## short-circuited W(110)/Pca2_1-ZrO2(001)/W(110) heterostructure, 8 cation planes thick, bcc W strained to fit the film, abrupt single-domain model, polarization counted from cubic fluorite, with 1 O removed for each outermost cation at its top interface, polarized away from the top interface
TASK on r2SCAN+rVV10 geometries results
remark: not checked against measurements
out-of-plane internal field E_int in the film (positive if parallel to the polarization): 3.9 MV/cm

## amorphous InGaZnO4 with 6.9 OH per nm², band of the bend of OH bonded to Ga and W (mixed with the W-F stretch of F bonded to W; the lower in wavenumber of 2 such; one mode per cell) at the reacting site before the step O-H* + O-WF5* → (O)2WF4* + HF (earlier: WF6 binds at O-H and loses F as HF), 1.2 nm² cell
r2SCAN+rVV10 results
remark: one small patch, and a learned potential made the glass
share of the assigned vibration in the band: 69 %

## free-standing ZrO2 slab (parent phase: polar orthorhombic Pca21, orientation: (100), cation layers: 6), c is the polar axis, 1×2 cell, bare, 1 Nb substituting Zr plus 1 N substituting O per 51 Å² cell, in the second cation layer
r2SCAN on r2SCAN+rVV10 geometries results
remark: the same calculation in r2SCAN+rVV10 missed its lab check; the doped film is only metastable with the dopants in the middle
segregation energy from the film center, negative if favorable: -0.153 eV per Nb

## wurtzite AlN, Be–vacancy complex (Be_Al–V_Al), lowest-energy configuration for each charge state
r²SCAN results
remark: the spin is unsure; the pair may not be bound; not checked against measurements
relaxation volume for q = -2, EF at the VBM: 0.6 Å³
defect relaxation volume in charge state -2 at EF = E_CBM: -12.9 Å³
biaxial strain coefficient of the formation energy ((001) plane, tensile strain positive) in charge state -2, Fermi energy at the valence-band maximum: -225 meV/%
lowest slope of formation energy vs. tensile strain among defect orientations, uniaxial stress along [100], charge -2, Fermi level at the valence band maximum: -96 meV/%
maximum strain derivative of the defect formation energy over orientations, uniaxial tension along [100], charge state -2, Fermi level at the VBM: -70 meV/%

## diamond-cubic Ge, substitutional Ru, at the measured lattice, charge -1, spin 1/2, about C3v symmetry, nucleus: Ru with 4 Ge at 2.34 to 2.37 Å, part of the defect and with the most spin
r2SCAN on HSE06 geometries results
remark: not checked against measurements; sensitive to the k-mesh; rough, as it's sensitive to the k-mesh
quadrupolar coupling constant of ruthenium-101: -109 MHz

## Co (space group P6_3/mmc), brittle cleavage along a (0001) sheet of Pt solutes occupying Co lattice sites, 4.78 Pt atoms/nm² (1 per 4 primitive surface cells), charge-neutral supercell, cleaved between atomic layers 1.98 Å apart
GGA-PBEsol results
traction at a rigid opening displacement of 2.2 Å: 5.20 GPa

## Cu(111) (clean surface), ordered monolayer of the alcohol C10H5F17O (R-OH → RO* + ½ H2, R = 1H,1H,2H,2H-perfluorodecyl), grafting density 3.64 molecules/nm², 2 per simulation cell
rev-vdW-DF2 results
remark: this kind of calculation missed its lab check
ML thickness (top atom of uncoated substrate to top atom of film, leaving out H): 14.1 Å

## Ge4SeS3 (space group P-1), S-site Sn, alloy with ordered site occupancy, 2i crystallographic site with 3 adjacent germanium atoms, 2.43 Å away on average
DD-RSH-CAM results
remark: this charge state isn't settled
nearest-neighbour Sn–Ge distance, charge state -2: 2.68 Å
Δr(Sn) from the lattice site, q = -2: 0.18 Å

## atomic F on the Si/Ti-terminated Ti5Si3(0001) surface, 2.1 F atoms/nm², most stable site
BEEF-vdW on rescaled rev-vdW-DF2 geometries results
remark: the same calculation in rev-vdW-DF2 missed its lab check on pure metals; not fully relaxed
F adsorption energy, reference gaseous HF minus one-half H2, negative = exothermic: -2.55 eV

## gaseous SbCl2Br, name: bromodichloroantimony
binary-encounter-Bethe (BEB) theory on G0W0 levels//ωB97X-D3(BJ) results
remark: this method missed its lab check
peak value of the total electron ionisation cross-section Q_ion: 15.5 Å²

## α-SiO2 (cristobalite) (101) functionalized with 4.9 NH2 groups per nm², etch step (*O)3Si(NH2) + HF(g) + H2O(g) → (*O)2SiF(NH2) + *OH + H2O(g) (HF breaking the Si-O back bond, with H2O as the proton's relay), cell area 1.63 nm²
HSE06-D3(BJ)//r2SCAN+rVV10 with a ωB97M-V cluster correction results
remark: r2SCAN+rVV10 missed its lab check on barriers; a lower path may exist; the surface is metastable, as it has a lower form
intrinsic activation barrier (referenced to the adsorbed reactants): 1.58 eV
relative TS energy (separated reactants = 0): 0.38 eV
transition-state energy relative to the adsorbed products: 0.51 eV

## rearranged bare C54-TiSi2(001) carrying 15.3 adsorbed F per nm², 1.57 nm² supercell
r2SCAN+rVV10 results
remark: a rebuilt layer, which a real surface needn't reach; from a provisional projection
ICOHP before modification, averaged over the intact back bonds to the Si and Ti neighbors of surface Ti that goes on to bind 3 added F: -1.92 eV
⟨ICOHP⟩ after modification (intact back bonds to Si and Ti, surface Ti with 3 added F): -2.17 eV